The reaction [C2H3O2]* + Mo(cht)(CO)3 → [C2H3O2]Mo(cht)(CO)2* + CO (Mo(cht)(CO)3 = tricarbonyl(cycloheptatriene)molybdenum) at a full inhibitor layer of acetic acid (bound by AcOH → C2H3O2* + ½ H2; 7.4 per nm²), less one molecule per cell, on W (110), bare (surface cell area 1.48 nm²) was studied in optB88-vdW//r2SCAN+rVV10 (remark: not checked against measurements), where its E(adsorbed products) − E(separated reactants) equals 1.38 eV and its overall energy change of reaction from isolated reactants to isolated products equals 1.57 eV.
Within rev-vdW-DF2, the surface reaction CH₂CHC(O)CHCHCHC* + O* ⟶ CH₂CHC(O)CHCCHC* + OH* on the Ni(111) slab (remark: not checked against measurements; close to its periodic image, so may depend on the cell's size) is found to have a reaction energy with each species adsorbed separately of 0.40 eV.
Within RPBE//r2SCAN+rVV10, the reaction BuCCH → C6H9* + H* (by C-H scission; BuCCH = 1-hexyne) on bare Ru(0001) (1.01 nm² cell) (remark: not checked against measurements) is found to have an E(adsorbed products) − E(separated reactants) of -1.84 eV.
Within rev-vdW-DF2//r2SCAN+rVV10, the reaction aniline → NHPh* + H* (by N-H scission, with further changes of bonds) on bare C54-phase TiSi₂(001) (surface cell area 1.57 nm²) (remark: not checked against measurements; other bonds change too; the slab has a lower form) is found to have an E(adsorbed products) − E(separated reactants) of -1.55 eV.
The reaction O-H* + HfCp2Cl2 → O-Hf(C5H5)Cl2* + CpH (HfCp2Cl2 = dichlorobis(cyclopentadienyl)hafnium) at a full inhibitor layer of (dimethylamino)trimethylsilane (bound by SiMe3(NMe2) + H* → SiC3H9* + C2H7N; 2.8 per nm²) on non-crystalline SiO₂ with 4.1 surface OH groups per square nanometer (surface cell area 1.45 nm²) was studied in rev-vdW-DF2//r2SCAN+rVV10 (remark: not checked against measurements; a spectator ligand has slipped on or left its metal; one patch of a glass that a learned potential made; the slab has a lower form), where its E(adsorbed products) − E(separated reactants) equals 3.06 eV.
The reaction N-H* + Ru(EtCp)(NC4H4) → N-Ru(NC4H4)* + EtCpH (Ru(EtCp)(NC4H4) = (ethylcyclopentadienyl)(pyrrolyl)ruthenium) on AlN(0001) surface terminated by NH₂ on three quarters of the top Al and by NH₃ on the remaining quarter (surface cell area 1.00 nm²) was studied in HSE06-D3(BJ)//r2SCAN+rVV10 (remark: not checked against measurements; the polar slab has an unscreened field), where its E(adsorbed products) − E(separated reactants) equals -0.08 eV.
Within optB88-vdW//rev-vdW-DF2, the reaction Rh(CH2CHCH2)2(CH2CCH2)* → Rh(CH2CHCH2)2* + CH2CCH2* on Si-terminated MnP-type RhSi(011) (axes b < a < c) (remark: this method puts whole depositions too far uphill) is found to have a reaction energy with each species adsorbed separately of -0.56 eV.
The ligand transfer O* + NbF5 → O-NbF4* + F*, which hands F to a top Hf atom (originally bonded to 5 O) on clean surface of amorphous HfO₂ (1.19 nm² supercell) was studied in rev-vdW-DF2//r2SCAN+rVV10 (remark: not checked against measurements; one patch of a glass that a learned potential made), where its energy change from the separated reactants to the product equals -2.89 eV.
the reaction Rh(Cp)* + O* → Rh* + cyclo[CH(O)CHCHCHCH]* on Rh(211) was studied in r2SCAN+rVV10//rev-vdW-DF2 (remark: this method puts whole depositions too far uphill; the slab's lower magnetic state isn't used), where its reaction energy with each species adsorbed separately equals 1.07 eV.
the reaction MoO(HCl)N* → MoON* + HCl* on Mo/N-terminated β-Mo2N(001) was studied in optB88-vdW//rev-vdW-DF2 (remark: this method puts whole depositions too far uphill), where its reaction energy with each species adsorbed separately equals 0.10 eV.
Within rev-vdW-DF2, fluorine transfer from adsorbed TaF₃ to the N-terminated ε-TaN(101̄1) surface to form adsorbed TaF₂ (remark: this method puts whole depositions too far uphill) is found to have a reaction energy with each species adsorbed separately of -0.48 eV.
Within r2SCAN+rVV10, the reaction Si-O + H2O → Si-OH + H-O of one molecule with one Si-O bond in PSG with a cation fraction P/(P + Si) of 1/9 (model Si₃₂P₄O₇₄) (for one representative 1.6 Å Si–O bond, attacked Si coordinated by 4 O, leaving O by 2 Si, Si–O–Si angle 161°) (remark: this method missed its lab check on reaction energies; the glass is a bond-switching model) is found to have a reaction energy relative to the gas-phase molecule and the pristine glass (negative = exothermic) of 0.48 eV.
The reaction O-H* + Ru(EtCp)2 → O-Ru(EtCp)* + EtCpH (Ru(EtCp)2 = bis(ethylcyclopentadienyl)ruthenium) at a full inhibitor layer of butanethiol (bound by BuSH + OH* → C4H9S* + H2O; 3.0 per nm²) on hydroxylated m-ZrO₂(1̄11) with 4.5 bridging OH/nm² (surface cell area 1.33 nm²) was studied in HSE06-D3(BJ)//r2SCAN+rVV10 (remark: not checked against measurements; other bonds change too), where its E(adsorbed products) − E(separated reactants) equals 0.46 eV and its overall energy change of reaction from isolated reactants to isolated products equals 1.15 eV.
The reaction H* + H* → H2(g) (recombinative desorption) at neighbouring atoms of two dimers in one row (Si-H and Si-H) on Si(001)-(2×1):H with one Ga atom at the nearest non-bonded equivalent top-layer site to the reaction site (no Ga–H bond, A = 2.36 nm²) was studied in r2SCAN+rVV10 (remark: not checked against measurements), where its net reaction energy to the desorbed, separated products equals 2.30 eV, its ΔE_rxn (adsorbed products, before desorption) equals 2.26 eV and its ΔE_des of the gaseous product equals 0.04 eV.
Within RPBE//rev-vdW-DF2, surface decomposition of SiCl₂* to SiCl* + Cl* on the Si termination of TaSi₂(101̄2) (remark: not checked against measurements) is found to have a reaction energy with each species adsorbed separately of -0.53 eV.
Within rev-vdW-DF2, the reaction Co(Me-amd)* + H* → Co* + HMe-amd* on Co/Si-terminated CoSi(100) (HMe-amd: N,N'-dimethylacetamidine, Me-amd: N,N'-dimethylacetamidinate) (remark: this method puts whole depositions too far uphill) is found to have a reaction energy with each species adsorbed separately of 0.80 eV.
Within rev-vdW-DF2, TiBr₃* → TiBr₂* + Br* on N/Ti-terminated TiN(100) (remark: this method puts whole depositions too far uphill) is found to have a reaction energy with each species adsorbed separately of 0.47 eV.
Within rev-vdW-DF2, surface decomposition of (CH₃)₃CNH* to (CH₃)₃CN* + H* on the Si termination of Mo₃Si(110) (remark: not checked against measurements) is found to have a reaction energy with each species adsorbed separately of 0.19 eV.
Within r2SCAN+rVV10, the reaction Si-C + HF → Si-F + H-C of one molecule with one Si-C bond in amorphous SiBCN with 8 at.% H (Si₂₈B₂₄N₅₄C₈H₁₀ model) (averaged over 3 representative bonds) (remark: this method missed its lab check on reaction energies; the glass is a bond-switching model; this glass's gap and easiest reactions may be those of defects; many such bonds gave no path) is found to have a reaction energy relative to the gas-phase molecule and the pristine glass (negative = exothermic) of -0.19 eV.
Within rev-vdW-DF2, the reaction AlCl* + H* → Al* + HCl* on Al-terminated Al3Ti(110) (remark: this method puts whole depositions too far uphill) is found to have a reaction energy with each species adsorbed separately of 1.61 eV.
Within optB88-vdW//rev-vdW-DF2, RuH(PF₃)₂* dissociation to RuH(PF₃)* + PF₃* on RuAl(100)-Al (remark: this method puts whole depositions too far uphill; an adsorbate has partly split) is found to have a reaction energy with each species adsorbed separately of 0.25 eV.
The etch step (*Si)SiCl3 + *Si-Cl → *Si-*Si + SiCl4(g), where the two that stay were already bonded before the step (SiCl4 leaving, with a neighbour's Cl; once the site has reacted with 2 HCl) on Si(100)-(2×1) slab fully Cl-capped at the dimers, one Cl per dimer atom (1.18 nm² supercell) was studied in HSE06-D3(BJ)//r2SCAN+rVV10 (remark: r2SCAN+rVV10 missed its lab check on desorption; includes the strain of a crowded layer), where its energy change of reaction through to fully separated products equals 1.35 eV and its energy change on desorption of the gaseous product equals 0.53 eV.
the reaction SiO* → O* + Si* on Ni-terminated δ-Ni2Si(100) (axes b < a < c) was studied in RPBE//rev-vdW-DF2 (remark: not checked against measurements; the surface itself rearranges), where its reaction energy with each species adsorbed separately equals 0.01 eV.
Within rev-vdW-DF2//r2SCAN+rVV10, the reaction [C6H12S]H* + RuO4 → [C6H12S]ORuO2(OH)* at a full inhibitor layer of hexanethiol (bound by HexSH → C6H13S* + ½ H2; 6.1 per nm²) on Cu (111), bare (surface cell area 1.48 nm²) (remark: not checked against measurements; other bonds change too) is found to have an E(adsorbed products) − E(separated reactants) of -0.84 eV.
the surface reaction CH₃C(O)₂CHC(CH₃)O* + O* ⟶ CH₃C(O)₂CHC(CH₂)O* + OH* on the Mo(111) slab was studied in optB88-vdW//rev-vdW-DF2 (remark: not checked against measurements), where its reaction energy with each species adsorbed separately equals 0.24 eV.
CH₃N(C)CH₂CH₂NCH₂* → CH₃N(C)CH₂CH₂NCH* + H* on Al/Ni-terminated NiAl(110) was studied in rev-vdW-DF2 (remark: not checked against measurements), where its reaction energy with each species adsorbed separately equals -0.04 eV.
Within rev-vdW-DF2, the reaction Al(C2H5)(EtCp)* → Al(C2H5)* + (EtCp)* on Al/Ir-terminated IrAl(110) (remark: this method puts whole depositions too far uphill) is found to have a reaction energy with each species adsorbed separately of -0.02 eV.
Within optB88-vdW//rev-vdW-DF2, NH₃* → NH₂* + H* on Al/Co-terminated CoAl(110) (remark: not checked against measurements) is found to have a reaction energy with each species adsorbed separately of -0.42 eV.
Within r2SCAN+rVV10//rev-vdW-DF2, SiH₂N(C(CH₃)(NCH(CH₃)₂))(CH(CH₃)₂)* → SiHN(C(CH₃)(NCH(CH₃)₂))(CH(CH₃)₂)* + H* on Si-terminated CoSi₂(111) (remark: not checked against measurements) is found to have a reaction energy with each species adsorbed separately of -0.21 eV.
Within ωB97M-V//r2SCAN+rVV10, the reaction O-[C4H12NSi]* + MoCp2H2 → O-MoH(C5H5)2* + [C4H12NSi]H (MoCp2H2 = bis(cyclopentadienyl)dihydridomolybdenum) at a full inhibitor layer of bis(dimethylamino)dimethylsilane (bound by SiMe2(NMe2)2 + H* → SiC4H12N* + C2H7N; 1.8 per nm²) on non-crystalline Al₂O₃ with 7.2 surface OH groups per square nanometer (surface cell area 1.11 nm²) (remark: not checked against measurements; one patch of a glass that a learned potential made; the slab has a lower form) is found to have an E(adsorbed products) − E(separated reactants) of 1.40 eV.
Within rev-vdW-DF2 on r2SCAN+rVV10 geometries, the reaction Si-O + HBr → Si-Br + H-O of one molecule with one Si-O bond in a-Si₂N₂O (lowest of all such bonds tested) (remark: the same calculation in r2SCAN+rVV10 missed its lab check on reaction energies; a learned potential made the glass; the attacked bond doesn't fully break) is found to have a reaction energy relative to the gas-phase molecule and the pristine glass (negative = exothermic) of -0.09 eV.
the reaction SiCl2SiCl3* → SiCl3* + SiCl2* on Si-terminated tetragonal MoSi2(112) precovered with 3.2 CH per nm² (supercell area of 1.24 nm²) was studied in RPBE//rev-vdW-DF2 (remark: not checked against measurements; the surface itself rearranges), where its reaction energy with each species adsorbed separately equals -0.80 eV.